At the HISS level, a vacancy–phosphorus defect pair (V_{Si}–P_{Si}) in 4H-SiC (on the hexagonal site of Si and the quasi-cubic site of Si, net spin 1 μB at charge -2 and 0 μB at charge -3) (remark: such values missed their lab check) shows an emission width at 0 K (hole capture at charge -3) of 0.45 eV. At the HSE06 level, W on Hf's site in HfO2 [Pca21] (net spin 1 μB at charge +1 and 2 μB at charge 0) (remark: such values missed their lab check) shows an emission width at 0 K (electron capture at charge +1) of 0.54 eV and an emission width at 0 K (hole capture at charge 0) of 0.53 eV.